With r²SCAN, we obtain for the (100) surface of Sr2Pt3ZnGe4 (space group P-4m2) (ending in SrPt2Ge2 over SrPtZnGe2 and, on the other side, ending in SrPtZnGe2 over SrPt2Ge2) a surface energy γ̄ (mean of top and bottom surfaces) of 0.95 J/m² and an azimuthally averaged mean surface stress (tensile > 0) of 1.7 N/m.
With r²SCAN, we obtain for the vacancy-strontium pair (VO–SrHf) in ZrHfO4 (space group Pc, no. 7) (an ordered alloy) a complex binding energy for Sr(Hf)[2-] + V(O)[2+] ⇌ (Sr(Hf)–V(O))[0] (positive means attraction) of 1.81 eV, a complex binding energy for Sr(Hf)[2-] + V(O)[1+] ⇌ (Sr(Hf)–V(O))[1-] (positive means attraction) of 1.34 eV, a complex binding energy for Sr(Hf)[2-] + V(O)[0] ⇌ (Sr(Hf)–V(O))[2-] (positive means attraction) of 0.41 eV and a complex binding energy for Sr(Hf)[2-] + V(O)[2-] ⇌ (Sr(Hf)–V(O))[4-] (positive means attraction) of 0.05 eV.